First-principles data

Sr₂Pt₄AlGe₃ in P4̄m2 / r²SCAN / CIE 1976 lightness: 81 / redness (a*): -1 / CIE 1976 b* coordinate: 9 / CIE 1976 a,b chroma: 9
HfZrRhCu in F4̄3m / r²SCAN / CIE 1976 lightness: 75 / redness (a*): -2 / CIE 1976 b* coordinate: 24 / CIE 1976 a,b chroma: 24
Fe₂Ni₃Rh in Cmmm / r²SCAN / CIE 1976 lightness: 85 / redness (a*): -1 / CIE 1976 b* coordinate: 1 / CIE 1976 a,b chroma: 1
Mn₃AlC₂ in P6₃/mmc / r²SCAN / CIE 1976 lightness: 77 / redness (a*): 0.00 / CIE 1976 b* coordinate: 1 / CIE 1976 a,b chroma: 1
HfZrInC in R3m / r²SCAN / CIE 1976 lightness: 73 / redness (a*): 1 / CIE 1976 b* coordinate: 1 / CIE 1976 a,b chroma: 2
In₂GaSn₃ in Cmmm / r²SCAN / CIE 1976 lightness: 95 / redness (a*): 0.00 / CIE 1976 b* coordinate: -1 / CIE 1976 a,b chroma: 1
Fe₂ZrGe in Fm3̄m / r²SCAN / CIE 1976 lightness: 71 / redness (a*): 5 / CIE 1976 b* coordinate: 0.00 / CIE 1976 a,b chroma: 5
La₂Ni₃CuSb₄ in P4̄m2 / r²SCAN / CIE 1976 lightness: 76 / redness (a*): 1 / CIE 1976 b* coordinate: 4 / CIE 1976 a,b chroma: 4